DFT results

When Ag2CuSn (space group P3m1) is calculated with DFT (LDA), the atomic volume is 17.1 A^3/atom.
We ran PW91 on AsAlO3 (space group R3m) and found that its electron band mass is 0.76 m_0.
We ran GLLB-SC on wurtzite ZnS (under biaxial strain of +2% in the (0001) plane, other dimensions fixed) and found that its computed lowest direct band-gap energy E_dir is 3.548 eV. In experiments on unstrained ZnS (2H, P63mc), the band gap is 3.91 eV (2 K, gap at Gamma).
When In4Al2P3Sb3 (space group P3m1) is calculated with PBE+D3, the ΔHf is -0.20 eV atom⁻¹.
We ran PET-OMAD-S (machine-learned potential) on Ag3In3Sn2 (space group Pmm2) (at 4 GPa) and found that its atomic volume is 21.0 A^3/atom.
We ran DFT-HSE06 on cubic K2MnF6 (with the lattice vectors of Rb2MnF6) and found that its computed band gap Eg is 5.54 eV.
When FeZnSSe (space group Cm) is calculated with DFT-PBEsol, the total magnetic moment per atom is 0.00 μ_B/atom.
We ran PET-OMat-S (machine-learned potential) on AgPdSi2 (space group Cmcm) and found that its lowest ω_opt(Γ) (< 0 if imaginary) is 41.47 cm⁻¹.
We ran DFT-PBE on rock-salt InN (space group Fm-3m) (+0.8% uniaxial strain parallel to [001]) and found that its lowest ω_opt(Γ) (< 0 if imaginary) is 218.6 cm⁻¹.
We ran DFT-PBEsol on Zr2Nb2Si3Ge (space group Pm) and found that its ΔHf is -0.49 eV atom⁻¹.
When GaAl2B3N6 (space group Cm) (-0.75% uniaxial strain parallel to [010]) is calculated with SevenNet-l3i5+D3(BJ) (machine-learned potential), the atomic volume is 8.7 A^3/atom.
We ran MS2 on Ta2VC3 (space group P-3m1) (remark: doubtful: it includes the strain energy of another functional's geometry) and found that its ΔHf is -0.50 eV atom⁻¹.